{"formula": "Y2NiZn", "sg": "Fm-3m", "case": "Pt substituting for Ni, 1 in 8", "xc": "PBEsol", "density of states within about 0.4 eV of the Fermi energy [states/eV per atom]": 0.698}
{"formula": "Mg2B", "sg": "C2/m", "xc": "optB86b-vdW", "remark": "doubtful: it includes the strain energy of another functional's geometry", "heat of formation [eV per atom]": -0.07}
{"formula": "rhombohedral HfZr2MoC4", "sg": "No. 160", "case": "(11-20) facet, 4.8 Å slab", "xc": "r2SCAN", "remark": "doubtful", "density of states within about 0.2 eV of the Fermi energy [states/eV per atom]": 0.453}
{"formula": "La6Bi3SbTe2", "sg": "C2/m", "case": "neutral Bi vacancy (site 2 of 2), 36-atom cell", "xc": "r²SCAN+D3(BJ)", "density of states within about 0.4 eV of the Fermi energy [states/eV per atom]": 0.472}
{"formula": "monoclinic RuPtO4", "sg": "No. 14", "case": "(010) facet, 6.7 Å slab", "xc": "HSE06", "density of states within about 0.2 eV of the Fermi energy [states/eV per atom]": 0.309}
{"formula": "triclinic LiLuSeS", "sg": "No. 1", "xc": "r²SCAN+rVV10", "heat of formation [eV per atom]": -2.04}
{"formula": "Mn3Ga2Al2", "case": "(100) thin film, thickness: approx. 8 Å, indexing: ordered cell, substitution: In for outermost Al", "xc": "LDA", "E_vac − E_F [eV]": 4.66}
{"formula": "orthorhombic CrGaSe3", "sg": "No. 36", "case": "free-standing 2D crystal, 2-layer stack", "xc": "SOGGA", "ionization potential (IP) [eV]": 5.48}
{"formula": "cubic Mg2ZrRh", "sg": "No. 216", "xc": "AM05", "density of states within about 0.4 eV of the Fermi energy [states/eV per atom]": 0.875}
{"formula": "monoclinic Cs3HSe2O8", "sg": "No. 12", "case": "phosphorus incorporated on the oxygen sublattice (P_O) (site 2 of 3), x_P = 3.12%", "xc": "WC", "total spin moment m_s of the cell [μ_B]": 1, "largest single-site spin moment (m_max) [μ_B]": 0.767}
{"formula": "rhombohedral InGa4P2Sb3", "sg": "No. 160", "case": "(11-20) facet, 4.2 Å slab", "xc": "r2SCAN", "ionization potential (IP) [eV]": 5.31}
{"formula": "monoclinic Co3Cu2", "sg": "No. 8", "case": "neutral missing cobalt atom (v_Co) (site 6 of 6), 30-atom host supercell", "xc": "r2SCAN", "avg. 1NN radial relaxation around the defect (+ outward, − inward) [Å]": -0.015, "maximum displacement of a host atom from its unrelaxed position [Å]": 0.061}